First-principles data

Calculations on GeTeO4 (P21/m) with DFT-HSE06 yield a calculated direct band gap of 5.16 eV, a calculated electronic band gap E<sub>g</sub> with SOC included of 4.94 eV, a theoretical density of 4.58 g/cm³ and a decomposition energy (negative if stable) of 56 meV/atom.